amorphous In-Zn oxide (In:Zn = 2:1), O atom (bonded to 3 In; 2.63 Å from the defect) at interstitial H (charge -1; as H on metal; nearest metals Zn at 1.6 Å, In at 2.1 Å, In at 3.1 Å, In at 3.6 Å and Zn at 3.6 Å) by LAK on r2SCAN geometries (remark: such values missed their lab check; a learned potential made the glass; usually not the lowest form at this charge) -> ¹⁷O QCC (C_Q) 3.91 MHz
hafnium lead carbide MAX phase by DFT-PBEsol (remark: not checked against measurements) -> spin-summed Fermi surface area 23.0 Å⁻², mean Fermi velocity vF 7.22 ×10⁵ m/s, density of states at the Fermi level 0.385 states/(eV atom)
SiH2(NMe2)2 adsorbed on bare α-Al2O3(0001), coverage 0.73 per nm², intact by r2SCAN+rVV10 (remark: not checked against measurements; partly dissociated, with a bond stretched by over 18%; a bond of the surface opens) -> binding energy to the surface (negative if bound) -3.21 eV
glassy InGaZnO4, O atom (bonded to 3 In and 1 Zn; 3.37 Å from the defect) at an O vacancy (charge +2; the missing O was bonded to 3 In and 1 Ga; nearest metals Ga at 2.1 Å, In at 2.3 Å, In at 2.4 Å, In at 2.5 Å and Zn at 3.1 Å) by DFT-r2SCAN (remark: not checked against measurements; a learned potential made the glass; includes a lasting rearrangement of the glass; without the cell's charged background, about 0.2 eV higher per unit of positive charge; with the core hole its sign may differ) -> O 1s binding energy shift without final-state effects, relative to the O average in the defect-free film -0.02 eV, initial-state contribution to the O 1s binding energy shift, referenced to the same atom with no defect present -0.05 eV
CH3CCH2 adsorbed on N/Ti-terminated TiN(100) by RPBE//rev-vdW-DF2 (remark: the same calculation in rev-vdW-DF2 missed its lab check) -> ΔE_form (ref. CH4(g) and H2(g)) 3.90 eV
alpha-gallium sesquioxide (R-3c), B-for-O substitution by DFT-r2SCAN -> Bader charge of the B atom in charge state +5 2.41 e, Bader charge of the B atom in charge state +3 2.40 e, Bader charge of the B atom in charge state +1 1.45 e, Bader charge of the B atom in charge state -1 -0.78 e, Bader charge of the B atom in charge state -2 -0.91 e
OH substituting for N in freestanding monolayer h-BN by dielectric-dependent range-separated hybrid r2SCAN (remark: such values missed their lab check) -> (+2/0) thermodynamic transition level above the valence band edge 1.06 eV, (+2/0) charge transition level relative to the vacuum level -6.79 eV
Nb on free-standing 1L h-BN with an H-passivated single-ring hexavacancy, one H on each of its 6 edge atoms, where it lands by r2SCAN+rVV10 -> electrons lost by Nb according to Bader charge analysis 0.78 e, Hirshfeld-partitioned spin magnetization on Nb 2.49 μ_B, total magnetisation 3 μ_B, shortest Nb-H distance 1.89 Å, shortest Nb-N distance 2.27 Å, shortest Nb-B distance 2.38 Å
Ru(CH2C(CH)CH2)(C6H6) adsorbed on the Ru(0001) surface by rev-vdW-DF2 -> net adsorbate charge (Bader partitioning of the electron density) -0.29 e, adsorption-induced work function change at a coverage of one adsorbate per 1.59 nm² -1.11 eV, highest harmonic wavenumber of the adsorbate 3113 1/cm
a-SiO2 with a surface OH coverage of 4.1 per nm², (cyclopentadienyl)tris(dimethylamido)hafnium adsorbed on a full inhibitor layer of 1,2,4-triazole (bound by triazole + OH* → C2H2N3* + H2O; 3.4 per nm²), 1.45 nm² cell, gas at 10 Pa by transition-state theory on r2SCAN+rVV10 (remark: not checked against measurements; one patch of a glass that a learned potential made; the slab has a lower form; with estimated vibrations) -> log10 θ_mol,eq (fractional, non-reactive) at 250 °C -7.4
InP (F-43m) with Mg on 3.12% of the In sites (6.1×10²⁰ cm⁻³), periodic array of neutral dopants, at the undoped r2SCAN+rVV10 lattice, no spin-orbit coupling by DFT-r2SCAN (remark: not checked against measurements) -> computed undoped host band gap 1.076 eV
otherwise clean adatom-reconstructed Ge(111)-2×2 surface, reaction H* + H* → H2(g) (recombinative desorption) at an adatom and the nearest rest atom (Ge-H and Ge-H), 1.66 nm² cell by RPBE//r2SCAN+rVV10 (remark: r2SCAN+rVV10 missed its lab check on barriers; other bonds change too) -> activation energy 1.21 eV, Ea,rev (from adsorbed products) 1.05 eV
(0001)-oriented β-Si3N4 with surface concentrations of 6.0 × 10¹⁴ NH2/cm² and 6.0 × 10¹⁴ NH/cm², surface N atom (bonded to 2 H and Si, and to Al of the adsorbate; donating 2 H bonds to N; level with the adsorbate-free surface's top heavy atom) beside intact adsorbed AlMeCl2, coverage 0.67 per nm² by r2SCAN on r2SCAN+rVV10 geometries -> ground-state Bader charge of N -1.76 e, Bader charge of N with the core hole (hole charge included) -1.52 e
single-atom Ti adsorbate on free-standing penta-PdS2 monolayer by rev-vdW-DF2 (remark: not checked against measurements) -> neutral formation energy referenced to hcp Ti -1.17 eV
4H-carborundum, Cr-for-Si substitution, 4H polytype, hexagonal (h) Si site, neutral, 2 unpaired electrons, averaged over directions by PBEsol (partly with r2SCAN force constants) + T-matrix and Boltzmann transport (remark: the same calculation in r2SCAN missed its lab check; leaves out scattering by the defect's spin or reorientation; from a small supercell, whose images affect the defect strongly) -> concentration of defects at which the phonon thermal conductivity at room temperature falls by 10% 7.3e+18 per cm³, concentration of defects at which the phonon thermal conductivity at room temperature falls by 50% 1.4e+20 per cm³
gaseous AlCl3(AsH3), name: (arsine)trichloroaluminium by ωB97M-V//ωB97X-D3(BJ) (remark: not checked against measurements; DFT may falsely share the charge between the ion's pieces) -> adiabatic ionization energy (AIE) with the cation as a loose complex of fragments 9.73 eV
Zr (zirconium) (P6_3/mmc), Ag_{i} migration by PBEsol on r2SCAN geometries (remark: not checked against measurements) -> formation energy of the highest transition state for Ag migration, referenced to bulk Ag 2.56 eV
gas-phase reaction InMe2(SiCl3) → InMe2 + SiCl3 by r2SCAN-D4//PBE0-D3(BJ) (remark: not checked against measurements) -> BDE at 298 K 247.2 kJ/mol
an O vacancy near the interface of Al2O3 on GaN(0001), 1.1 Å into the amorphous Al2O3 from interface 1, the Ga face, (0001), of GaN against Al2O3, total charge 0, reaction: the O vacancy + H2 → 2 H on its cations by r2SCAN+rVV10 (remark: one path at one site in one model; not checked against measurements) -> energy of the reaction-path starting point relative to the neutral site and H2 at infinite separation 0.69 eV, ETS − E(site⁰) − E(H2, gas) 1.10 eV, EFS relative to neutral site + H2(g) -0.67 eV
Al(C2H5)Br2 on Al-terminated Al3Ti(110) by RPBE//rev-vdW-DF2 (remark: the same calculation in rev-vdW-DF2 missed its lab check on binding energies; some starts fell apart, so it may be short-lived) -> harmonic ΔG_ads at 200 °C, 10 Pa 0.46 eV, harmonic ΔG_ads at 300 °C, 10 Pa 0.74 eV, harmonic ΔG_ads at 400 °C, 10 Pa 1.01 eV
glassy In2O3, In atom (bonded to 5 O; 3.33 Å from the defect) at an O vacancy holding two H (charge 0; as two H on metals; the missing O was bonded to 4 In; nearest metals In at 2.1 Å, In at 2.4 Å, In at 2.7 Å, In at 2.8 Å and In at 3.5 Å) by DFT-r2SCAN (remark: such values missed their lab check, which had only other elements; a learned potential made the glass; includes a lasting rearrangement of the glass) -> ¹¹⁵In NMR quadrupolar coupling parameter C_Q -277 MHz, electric field gradient asymmetry parameter 0.61
AlSb (aluminium antimonide), In-for-Al substitution, neutral by DFT-PBEsol (remark: its small supercell probably lowers the symmetry) -> on-site spring constant k_min of indium in the most compliant direction 7.4 eV/Å², on-site force constant of In along the intermediate principal axis 7.4 eV/Å², on-site spring constant k_max of indium in the direction of greatest stiffness 7.5 eV/Å²
gas-phase RhCl3···AlI3 adduct formed prior to ligand exchange to RhCl2I and AlClI2, singlet by ωB97X-D3(BJ) -> r(Rh–Cl) of the scissile bond 2.19 Å, Mayer bond order for the rhodium–chlorine bond that undergoes cleavage in the reaction 0.90, r(Al–I) of the scissile bond 2.45 Å, Mayer bond order for the aluminum–iodine bond that undergoes cleavage in the reaction 1.21, Rh–I separation for the bond created by the reaction 4.30 Å, bond order (Mayer) of the Rh–I bond formed on going from reactants to products 0.00
Y (yttrium) (P6_3/mmc), (0001) ESF by DFT-r2SCAN (remark: not checked against measurements) -> planar fault energy 220 mJ/m², unrelaxed fault energy 230 mJ/m²